tetragonal TaNb5Mo4Rh2 (space group I4/mmm, no. 139)
functional: r²SCAN
formation energy: -0.24 eV per atom

trigonal Ge2IBr3 (space group P-3m1, no. 164)
functional: r²SCAN+rVV10
formation energy: -0.71 eV per atom

orthorhombic K2PdS2 (space group Cmc2_1, no. 36)
functional: PET-OMat-S (machine-learned potential)
formation energy: -0.91 eV per atom

PtAgCu2 (space group Cmmm)
functional: PET-OMat-S (machine-learned potential)
remark: without LO-TO splitting
highest zone-center phonon frequency: 226 cm⁻¹

rhombohedral Mg2AlNbO6 (space group R3, no. 146)
functional: r²SCAN
remark: doubtful
mean electron effective mass: 3.55 electron masses

orthorhombic YCu3Ga2 (space group Cmmm, no. 65), at the lattice parameters of YCu3Al2
functional: GGA-PBEsol
density of states within about 0.2 eV of the Fermi level: 0.359 states/eV per atom
Drude plasma energy (mean over directions): 5.730 eV
resistivity times mean free path, ρλ (mean over directions): 11.32 10⁻¹⁶ Ω m²

trigonal Co2AlGe2 (space group P-3m1, no. 164), at the lattice parameters of Co2AlSi2
functional: r²SCAN
resistivity times mean free path, ρλ (along c): 21.70 10⁻¹⁶ Ω m²

orthorhombic Ca2RuIrGaSi (space group Pmm2, no. 25), +4.5% shear deformation between [010] and [100]
functional: r²SCAN
remark: without LO-TO splitting
highest zone-center phonon frequency: 361 cm⁻¹

Sn2Si2Ge3C (space group Cmm2)
functional: HSE
remark: doubtful: it includes the strain energy of another functional's geometry
formation energy: 0.36 eV per atom

β-SrGeP2O8
functional: mBEEF
computed band gap: 5.25 eV

monoclinic NbV3O10 (space group Pm, no. 6)
functional: rVV10
volume: 13.1 Å³ per atom

cubic Na4Cl3Br (space group Pm-3m, no. 221)
functional: r²SCAN+D3(BJ)-ATM
static dielectric constant: 5.7